Calculated properties

a-SiO<sub>2</sub> surface at a coverage of 4.1 OH/nm², band of the symmetric C-H stretch of CH3 bonded to C (2 modes per cell) at the reacting site after the step O-H* + SiMe3(NEt2) → O-SiMe2(NEt2)* + CH4, simulation cell of 1.5 nm² / rev-vdW-DF2 (remark: one small patch, and a learned potential made the glass; the product may have lower forms) / average length of the stretching bonds 1.102 Å